| formula | case | functional | remark | (+1/0) charge transition level above the VBM of amorphous Si3N4 [eV] |
|---|---|---|---|---|
| N dangling bond (backed by two Si) near the interface of SiO2 on Si3N4 (model 2) | 1.6 Å into the amorphous Si3N4 from interface 2 | TASK | one site in one model; one charge is only metastable; the same calculation in HSE06 missed its lab check | -1.37 |